We ran r²SCAN on Mo-doped Σ9 (114)[1-10] symmetric tilt grain boundary in bcc W (W substitutional site, 2.0 Å off the boundary plane, 1 solute/0.85 nm²) (remark: this method missed its lab check) and found that its segregation energy relative to a substitutional site in bulk W (negative = favorable segregation) is -0.14 eV.